First-principles data

| Crystal | Symmetry | Case | Theory | Remark | Result |
|---|---|---|---|---|---|
| α-cristobalite SiO2(101) terminated by 4.9 non-geminal single silanol groups per nm² | - | reaction O-SiMe2(OMe)* + O3 → O-SiMe(OMe)(OOOMe)* (oxidant's insertion; following O-H* + SiMe2(OMe)2 → O-SiMe2(OMe)* + MeOH; the grafted Si is bonded to one O of the surface), 1.63 nm² cell | transition-state theory on ωB97M-V//r²SCAN+rVV10 | not checked against measurements; a lower path may exist; one determinant describes ozone poorly | log10 of the rate coefficient in s⁻¹ for crossing the barrier out of the adsorbed state at 300 °C -0.2; log10 of the rate coefficient in s⁻¹ for crossing the barrier out of the adsorbed state at 400 °C 1.6 |
| monoclinic hafnium oxide | - | indium–scandium defect pair (InHf–ScHf), charge -1, spin 1/2, about C1 symmetry, nucleus: O with 2 Hf at 2.02 to 2.09 Å and 1 In at 2.10 Å, 2.67 Å from the atom with the most spin | DD-PBE0 on HSE06 geometries | a lower, rearranged state exists | Fermi contact hyperfine coupling a_iso of ¹⁷O -6.38 MHz; ¹⁷O anisotropic hfi parameter (A∥ − a)/2 -5.26 MHz; ¹⁷O quadrupolar coupling constant CQ -2.30 MHz; N↑ − N↓ in the atom's Voronoi cell 0.029 electrons |
| IrAl | Pm-3m | 0.2 at.% excess Al | PBEsol + transition-state theory with r²SCAN vibrations | the same calculation in r2SCAN missed its lab check on diffusion in compounds; pairs of vacancies form at almost no cost in this crystal; a lower path may exist | Ea(Df.u., 300 °C) for net transport of whole formula units, non-tracer 3.34 eV; log10 D of whole formula units (D in cm²/s, net transport, not tracer) at 100 °C -47.7; log10 D of whole formula units (D in cm²/s, net transport, not tracer) at 300 °C -32.0; log10 D of whole formula units (D in cm²/s, net transport, not tracer) at 400 °C -27.6; Arrhenius prefactor of the formula-unit diffusivity for net mass transport, non-tracer 0.002 cm²/s |
| ordered Hf0.5Zr0.5O2 | Pc | gallium–hydrogen defect pair (Ga_Hf–H_i), polar orthorhombic phase, Hf and Zr in alternate (001) planes, charge +1, spin 1/2, about C1 symmetry, nucleus: Ga with 5 O at 1.92 to 2.01 Å and 1 H at 2.15 Å, part of the defect, 2.5 Å from the atom with the most spin | HSE06 | a lower, rearranged state exists; the isotropic part lacks core polarization | Fermi contact term for ⁶⁹Ga -31.0 MHz; axial hyperfine coupling constant b of ⁶⁹Ga (with A∥ = a + 2b) 0.97 MHz |
| Ga2O3 in the amorphous phase | - | O atom (bonded to 3 Ga at 1.86 to 1.95 Å), defect-free, quenched sample 7 | r2SCAN | such values missed their lab check; a learned potential made the glass | electric quadrupole coupling constant C_Q of the O-17 nucleus 5.06 MHz; ηQ 0.68 |
| H-saturated Si(100)-2×1 (two H per dimer, one on each Si) | - | band of the C-C stretch of CH3 bonded to C (mixed with the rock of CH3 bonded to C; the 2nd highest in wavenumber of 3 such; one mode per cell) at the reacting site after the step Si-H* + Mo(NtBu)2(NMe2)2 → Si-Mo(NtBu)2(NMe2)* + HNMe2, 1.2 nm² cell | rev-vdW-DF2 | the product may have lower forms | average length of the stretching bonds 1.539 Å |
| hydroxylated (0001) surface of α-Al2O3 with a bridging OH density of 15.3 nm⁻² | - | Al atom (in C4H10AlO4; bonded to 2 O, and to 3 O of the surface) of the adsorbed product of the step O-AlMe(OiPr)* + O3 → O-Al(OiPr)(OOOMe)* (earlier: AlMe2(OiPr) monomer binds at O-H and loses Me as CH4), coverage 0.73 per nm² | HSE06 ΔSCF on r²SCAN+rVV10 geometries | its lab check passed, but had no case like this; the product may have lower forms | Al 2p3/2 core-level shift with respect to the substrate line 0.39 eV |
| hydroxylated monoclinic ZrO2(-111), with 2.3 terminal OH, 2.3 bridging OH and 2.3 H2O per nm² | - | C atom (in C9H24HfN3; bonded to 2 H, N and C; one of 3 alike) of the adsorbed product of the step O-H* + Hf(NEtMe)4 → O-Hf(NEtMe)3* + HNEtMe, coverage 0.75 per nm² | HSE06 ΔSCF on r²SCAN+rVV10 geometries | not checked against measurements; the product may have lower forms | C 1s BE shift from C with 2 H, N and C as bonded neighbors in TEMAH vapor -0.82 eV |